| Formula | Space group | Functional | Result |
|---|---|---|---|
| Gd4ZrO4Se4 | C2/m | r²SCAN | electron mass (along b) 0.23 m_e; electron mass (at 7° from a) 1.2 m_e; electron mass (at 7° from the normal to the ab plane) 11 m_e |
| Yb(CO3)(OH) | P212121 | r²SCAN | electron mass (along c) 29 m_e; electron mass (along a) 35 m_e |
| NaCaHoBr6 | P-31c, no. 163 | r2SCAN+rVV10 | electron mass (in the ab plane) 1.1 m_e; electron mass (along c) 5.2 m_e |
| Sr6Bi3P | P21/c, no. 14 | r2SCAN+rVV10 | electron mass (along c) 0.14 m_e; electron mass (along b) 0.14 m_e; electron mass (normal to the bc plane) 0.16 m_e |
| BaY4Si3O13 | P63, no. 173 | r²SCAN | electron mass (in the ab plane) 4.7 m_e; electron mass (along c) 0.88 m_e |
| K2SrCr2O8 | R-3m, no. 166 | r²SCAN | electron mass (in the ab plane) 4.5 m_e; electron mass (along c) 4.5 m_e |
| VHBrCl6 | P1, no. 1 | r2SCAN+rVV10 | electron mass (at 6° from c) 5.6 m_e; electron mass (at 11° from a) 24 m_e |
| Au3P11 | Cm, no. 8 | r²SCAN | electron mass (at 7° from the normal to the ab plane) 0.43 m_e; electron mass (at 7° from a) 0.58 m_e; electron mass (along b) 0.63 m_e |
| Li2CrO4·2H2O | P212121, no. 19 | r²SCAN | electron mass (along b) 4.9 m_e; electron mass (along a) 20 m_e |
| K2AcNpS4 | P2/m | r2SCAN+rVV10 | electron mass (at 8° from [101]) 0.62 m_e; electron mass (along b) 0.63 m_e; electron mass (at 6° from [10−1]) 1.2 m_e |
| AsSeS | C2/m, no. 12 | r2SCAN+rVV10 | electron mass (at 7° from a) 0.17 m_e; electron mass (at 7° from the normal to the ab plane) 0.77 m_e; electron mass (along b) 1.5 m_e |
| Fe2SbBr8 | C2/m, no. 12 | r2SCAN+U+rVV10 | electron mass (along a) 3.8 m_e; electron mass (along b) 4.2 m_e; electron mass (normal to the ab plane) 28 m_e |
| CsTlZnCl4 | P21/m, no. 11 | r2SCAN+rVV10 | electron mass (along a) 0.52 m_e; electron mass (along b) 0.52 m_e; electron mass (normal to the ab plane) 7.0 m_e |
| Li2BaAs2 | I4/mmm, no. 139 | r²SCAN | electron mass (in the ab plane) 0.80 m_e; electron mass (along c) 0.23 m_e |
| HfSnSe3 | P21/m, no. 11 | r2SCAN+rVV10 | electron mass (along b) 0.30 m_e; electron mass (at 10° from the normal to the ab plane) 1.9 m_e; electron mass (at 10° from a) 3.2 m_e |
| inverse trirutile Cr2MoO6 | - | r2SCAN+U | electron mass (in the ab plane) 1.4 m_e; electron mass (along c) 1.5 m_e |